## bare Cu(111) vs. methylated amorphous SiO2 standing in for SiOCH, σ(Si-CH3) = 2.8 nm⁻², σ(OH) = 1.4 nm⁻², initial uptake of RuO4 after the inhibitor acetic acid (100 Pa; a layer with a one-molecule gap in each cell wherever it stays, which leaves SiOCH with none), precursor at 10 Pa
transition-state theory on rev-vdW-DF2//r²SCAN+rVV10 (no better than guessing on published processes) results
remark: this method missed its lab check on sticking probabilities; first steps on ideal surfaces, not a film's selectivity; one patch of a glass that a learned potential made; the limits are for a further step that takes 1 s or no time; the slab may have a lower form; this approach missed its lab check on selectivity; uptake on Cu(111) is rough; uptake on SiOCH may be too low
lower limit of log10 r_uptake(Cu(111)) − log10 r_uptake(SiOCH) at 250 °C: -0.5
orders of magnitude by which uptake on Cu(111) is faster than on SiOCH at 250 °C, upper limit: 11.9